Calculated properties

SiI₃CH₂CHCH₂* on Co/Si-terminated CoSi₂(110) by rev-vdW-DF2 => shortest bond from adsorbate C to surface Si 1.93 Å, shortest bond from adsorbate I to surface Co 2.68 Å, longest C-C bond length within the adsorbate 1.53 Å, C-Si bond length within the adsorbate 1.88 Å, longest Si-I bond length within the adsorbate 2.54 Å
a-InGaZnO (In:Ga:Zn = 3:2:1), Ga atom (bonded to 4 O; 3.39 Å from the defect) at an O vacancy holding one H (charge -1; as H on metal; the missing O was bonded to 2 In and 1 Ga; nearest metals In at 1.9 Å, In at 2.1 Å, Ga at 2.4 Å, Ga at 3.3 Å and Ga at 3.4 Å) by LAK on r2SCAN geometries (remark: such values missed their lab check; a learned potential made the glass; it may ionize in a larger cell; metals trap two of the electrons, and in HSE06 such forms are almost never as stable as charge +1) => quadrupole coupling C_Q of ⁷¹Ga 23.7 MHz